Within DFT-HSE06, monoclinic Gd3Si2O6Cl5 [C2/m] is found to have a theoretical band gap of 6.19 eV.

Within DFT-HSE06, BaSi2S5 [I-42d] is found to have a theoretical band gap of 3.91 eV.

Within DD-r2SCANH with spin-orbit coupling, trigonal Ba24Ir(BO3)8P7 [P-3m1] is found to have a theoretical band gap of 2.41 eV.

Within DFT-HSE06, tetragonal InAlS2 [I4/mcm] is found to have a theoretical band gap of 0.42 eV.